r2SCAN+rVV10 gives hexagonal La1 Pd1 Sb1 [P63/mmc, No. 194] an average La Bader charge of 1.61 e, an average Pd Bader charge of -0.84 e and an average Sb Bader charge of -0.77 e.
r²SCAN predicts that rhombohedral Ca2 Ir3 Rh1 [R-3m, No. 166] has an average Ca Bader charge of 1.37 e, an average Rh Bader charge of -0.52 e and an average Ir Bader charge of -0.74 e.
r²SCAN gives orthorhombic Gd3 O7 Ta1 [Cmcm, No. 63] an average Gd Bader charge of 2.18 e, an average Ta Bader charge of 3.02 e and an average O Bader charge of -1.37 e.
r²SCAN predicts that hexagonal ordered Sr0.5Ca0.5Cu2Al [P-6m2, No. 187] has an average Sr Bader charge of 1.35 e, an average Ca Bader charge of 1.41 e, an average Cu Bader charge of -1.26 e and an average Al Bader charge of 1.14 e.
r²SCAN predicts that rhombohedral Mg6 Ru1 Zn12 [R-3, No. 148] has an average Mg Bader charge of 1.55 e, an average Ru Bader charge of -2.08 e and an average Zn Bader charge of -0.60 e.
r²SCAN predicts that tetragonal Hf3 In1 Mn2 [P4/mmm, No. 123] has an average Hf Bader charge of 1.10 e, an average Mn Bader charge of -1.22 e and an average In Bader charge of -0.85 e.
r²SCAN predicts that trigonal Mo2 O8 Rb1 Tl1 [P-3m1, No. 164] has an average Rb Bader charge of 0.91 e, an average Tl Bader charge of 1.87 e, an average Mo Bader charge of 2.73 e and an average O Bader charge of -1.03 e.
r2SCAN+rVV10 gives C15H14O4S [P-1] an average C Bader charge of 0.09 e, an average H Bader charge of 0.08 e, an average O Bader charge of -1.28 e and an average S Bader charge of 2.62 e.
r²SCAN predicts that rhombohedral Bi1 In5 [R32, No. 155] has an average In Bader charge of 0.06 e and an average Bi Bader charge of -0.30 e.
r²SCAN predicts that trigonal Ga2 Mg1 Pt2 Y1 [P-3m1, No. 164] has an average Y Bader charge of 1.83 e, an average Mg Bader charge of 1.62 e, an average Pt Bader charge of -1.85 e and an average Ga Bader charge of 0.13 e.
r2SCAN+rVV10 predicts that triclinic Ba1 F1 Sb1 Se2 [P-1, No. 2] has an average Ba Bader charge of 1.60 e, an average Sb Bader charge of 0.96 e, an average Se Bader charge of -0.85 e and an average F Bader charge of -0.86 e.
r²SCAN gives Ca2LaZn4Si4 [Immm] an average Ca Bader charge of 1.40 e, an average La Bader charge of 1.44 e, an average Zn Bader charge of -0.17 e and an average Si Bader charge of -0.89 e.
r²SCAN predicts that orthorhombic Co1 Ga1 Mg14 [Amm2, No. 38] has an average Co Bader charge of -3.70 e and an average Ga Bader charge of -2.79 e.
r²SCAN predicts that orthorhombic strontium hydroxyfluoride [Pmn21, No. 31] has an average Sr Bader charge of 1.68 e, an average O Bader charge of -1.39 e, an average H Bader charge of 0.57 e and an average F Bader charge of -0.86 e.
r2SCAN+rVV10 predicts that tetragonal As4 Cu1 Sn2 Zn1 [I-4, No. 82] has an average Cu Bader charge of 0.23 e, an average Zn Bader charge of 0.53 e, an average Sn Bader charge of 0.77 e and an average As Bader charge of -0.58 e.
r²SCAN predicts that GdY2Mg3Pd2Ag [Amm2] has an average Gd Bader charge of 1.34 e, an average Y Bader charge of 1.56 e, an average Mg Bader charge of 1.28 e, an average Pd Bader charge of -2.68 e and an average Ag Bader charge of -2.95 e.